Crystal, Case, Functional, Remark, Zn–O bond length [Å], Shortest Zn–F bond length [Å], Longest Zn-F bond distance [Å], r(Zn_surf–O_ads) [Å]
"fluorinated wurtzite ZnO(10-10), with 11.9 F per nm²", "surface Zn atom (bonded to O and 2 F, and to O of the adsorbate; 0.9 Å below the adsorbate-free surface's top heavy atom) beside intact adsorbed MeOH, coverage 0.75 per nm²", r²SCAN+rVV10, "the surface is metastable, as it has a lower form", 1.91, 2.00, 2.06, 2.02